{"compound": "quartz (silicon(IV) oxide)", "space_group": "P3221, No. 154", "system": "nearest-neighbor Ge_Si–Cu_i pair, ground-state structure at each charge state q", "method": "HSEsol", "remark": "not checked against measurements", "charge-state transition level (2+/+) referenced to the VBM [eV]": 1.52, "pressure derivative of the (+2/+1) level position above the valence-band maximum [meV/GPa]": 60, "pressure derivative of the (+2/+1) level depth below the conduction-band minimum [meV/GPa]": 44}